First-principles data

We ran rev-vdW-DF2 on CH3NH2 adsorbed on Ru(0001) and found that its ΔE$_{ZPE}$ upon adsorption is 0.08 eV, its net Bader charge of the adsorbate is 0.12 e, its adsorption-induced work function change at a coverage of one adsorbate per 1.02 nm² is -0.95 eV and its highest unscaled harmonic adsorbate frequency ω$_{max}$ is 3379 1/cm.